Simulation summary

Ti2ZnAl intermetallic (I4/mmm) | DFT-r2SCAN | ρ(300 K): 24.4 μΩ·cm
Hf3NbAl2 intermetallic (P-3m1) | DFT-r2SCAN | ρ(300 K): 97.9 μΩ·cm
MgYSn2 intermetallic (P4/mmm) | DFT-PBEsol | ρ(300 K): 16.6 μΩ·cm
ZrIr2Zn (Fm-3m), on the lattice of ZrCu2Zn | DFT-r2SCAN (remark: doubtful) | ρ(300 K): 10.8 μΩ·cm
Ta4SiC2Sb (P-6m2) | DFT-PBEsol | ρ(300 K): 34.8 μΩ·cm
ZrRhAl2 intermetallic (Cmcm) | DFT-r2SCAN | ρ(300 K): 37.8 μΩ·cm
magnesium copper germanide (Mg2Cu3Ge) (R-3m) | DFT-r2SCAN | ρ(300 K): 8.2 μΩ·cm
CaMgCu (I4mm) | DFT-PBEsol | ρ(300 K): 14.5 μΩ·cm
TaPt6Al intermetallic (P4/mmm) | DFT-PBEsol (remark: doubtful) | ρ(300 K): 33.6 μΩ·cm
hafnium zirconium titanium nitride (HfZr2TiN2) (Pm) | DFT-r2SCAN | ρ(300 K): 33.8 μΩ·cm
Lu2Ni2GeSi (P-6m2), at the lattice parameters of La2Ni2GeSi | DFT-PBEsol | ρ(300 K): 46.7 μΩ·cm
Pt2Al3 intermetallic (P-3m1) | DFT-PBEsol | ρ(300 K): 6.2 μΩ·cm
BaPdAu2 intermetallic (R-3m) | DFT-PBEsol (remark: doubtful) | ρ(300 K): 17.3 μΩ·cm
indium rhodium silicide (InRh2Si) (P4/mmm) | DFT-r2SCAN | ρ(300 K): 12.4 μΩ·cm
YPt2Li intermetallic (I4/mmm), at the lattice parameters of YPt2Cu | DFT-r2SCAN | ρ(300 K): 19.1 μΩ·cm
magnesium zirconium carbide (MgZr2C) (R-3m), at the lattice parameters of MgTi2C | DFT-r2SCAN | ρ(300 K): 14.4 μΩ·cm